{"compound": "dication [Cr(C3H3O4)(H2O)4]²⁺ in water", "system": "octahedral, quartet, ligand bound by 2 carboxyl O, protonated at carboxyl O; ligand, in any protonation state: malonate", "method": "B3LYP-D4/C-PCM with no outer waters", "shortest bond length from Cr to the ligand's carboxyl O [Å]": 1.903, "longest bond length from Cr to the ligand's carboxyl O [Å]": 1.970, "shortest bond length from Cr to water [Å]": 2.007, "longest bond length from Cr to water [Å]": 2.026}